When an ordered monolayer of the phosphonic acid C18H39O3P (R-PO(OH)2 → RPO3H* + H*, R = octadecyl, H* on a surface anion) on bare α-Al2O3(1-102) (2.74 molecules per nm², 2 per cell) is calculated with rev-vdW-DF2 (remark: this kind of calculation missed its lab check; protons moved, so the layer isn't quite the equation's product), the ML thickness (top atom of uncoated substrate to top atom of film, leaving out H) is 14.2 Å.

When a C atom (bonded to H, 2 C and Ru; one of 3 alike) of intact adsorbed (benzene)(1,3-cyclohexadiene)ruthenium on clean Mo(110) surface (coverage 0.89 per nm²) is calculated with PBEsol ΔSCF on r²SCAN+rVV10 geometries (remark: its lab check passed, but had no case like this; partly dissociated, with a bond stretched by over 18%; a charge-transfer final state, so the main line may lie higher), the C 1s binding energy (referenced to the Fermi level, calibrated to one measured line) is 284.47 eV.

We ran r2SCAN meta-GGA on cleavage along a (10$\bar{1}$0) plane doped with P at N sites in GaN (P6$_{3}$mc) (wurtzite structure, 1.51 P per nm² or 1 per 4 primitive cells of the plane, neutral cell, cut between atomic planes 1.84 Å apart, with Ga and N outermost on both sides, with P on the relaxed surface after cleaving) and found that its net Bader charge of phosphorus is -0.86 e, its nearest P–Ga separation is 2.22 Å and its signed perpendicular distance Δz of P above the outermost atom of the host is 0.81 Å.

When diffusion of interstitial palladium in rhombohedral AlLaO$_{3}$ (R$\bar{3}$c) (path: the lowest for long-range travel, charge +2) is calculated with DFT (PBEsol) (remark: not checked against measurements), the migration energy is 3.21 eV.